Computed values

reaction Ir(EtCp)(cod)* + O* → Ir(cyclo[CCH2CH2CHCHCH2CH2CH])(EtCp)* + OH* on Ir(211), cod: 1,5-cyclooctadiene
functional: rev-vdW-DF2
remark: the barrier may be far too high, as the path may not begin at the reactant's lowest pose
TS C···H distance (bond cleavage): 1.35 Å
H-O separation at the saddle point for the nascent bond: 1.29 Å
absolute value of the transition-state imaginary frequency, frozen slab: 1475 1/cm
q_Bader(ads) at the TS: -0.82 e
ZPE difference between transition state and initial state: -0.23 eV

reaction Rh(cod)(Cp)* + O* → Rh(cyclo[CCHCHCHCH])(cod)* + OH* on Rh(100), cod: 1,5-cyclooctadiene
functional: rev-vdW-DF2
TS C···H distance (bond cleavage): 1.48 Å
H-O separation at the saddle point for the nascent bond: 1.16 Å
absolute value of the transition-state imaginary frequency, frozen slab: 974 1/cm
q_Bader(ads) at the TS: -0.63 e
ZPE difference between transition state and initial state: -0.12 eV

the reaction Mo(acac)3* → Mo(CH3C(O)CC(CH3)O)(acac)2* + H* on Mo(110) precovered with 14.3 Al per nm², 1.75 nm² cell, acac: acetylacetonate
functional: rev-vdW-DF2
TS C···H distance (bond cleavage): 1.71 Å
absolute value of the transition-state imaginary frequency, frozen slab: 962 1/cm
q_Bader(ads) at the TS: -2.23 e